Simulation summary

We ran r²SCAN on monoclinic lithium metaborate (without spin polarization) and found that its heat of formation is -2.55 eV per atom. Experimentally, LiBO2 (P21/c) has a formation enthalpy of -246.7 kcal/mol (298 K).
When TiAs₂S₅ (#5) is calculated with r2SCAN+rVV10, the heat of formation is -0.62 eV per atom.
We ran r2SCAN+rVV10 on Cs2Ag2VS4 (Ibam) and found that its heat of formation is -0.98 eV per atom.
We ran PBE on W₂MnB₆ (#63) and found that its heat of formation is -0.30 eV per atom.
When CaB₂O₄ (calcium metaborate) (#4) (without spin polarization) is calculated with r2SCAN+U, the heat of formation is -2.98 eV per atom. As measured, CaB2O4 (orthorhombic) has a formation enthalpy of -2077 kJ/mol (298 K).
When Ba₂TaO₃(BO₃) (#2) is calculated with r²SCAN, the heat of formation is -3.13 eV per atom.
We ran PBE on Ta₂NbS₆ (#193) and found that its heat of formation is -1.06 eV per atom.
We ran PBE on NbMoN₂ (#194) and found that its heat of formation is -0.74 eV per atom.